Simulation summary

polar Pca2₁ phase of ZrO<sub>2</sub> with 9.38 cat.% Ba and compensating vacancies on 4.69% of O sites, 0 GPa, Zr<sub>29</sub>Ba<sub>3</sub>O<sub>61</sub> quasirandom supercell, single configuration; LDA (remark: the polar phase is strongly distorted); average clamped static dielectric constant: 28.7; static dielectric constant along the long a axis at fixed strain: 25.2; clamped static relative permittivity along b: 27.1; ε<sub>33</sub>^S (static, polar axis c): 33.8
alpha-Ga2O3 (space group R-3c), As on Ga's site, in the growth that favours it most, with chemical potentials relative to the elements of -0.86 eV for As and -2.88 eV for Ga; r2SCAN with HSE06 band edges (remark: not checked against measurements); E<sub>form</sub> at the VBM (q = +2): -4.70 eV; E<sub>form</sub> at the VBM (q = +1): -0.96 eV; E<sub>form</sub> at the VBM (q = 0): 2.18 eV; defect formation energy at mid-gap: -0.06 eV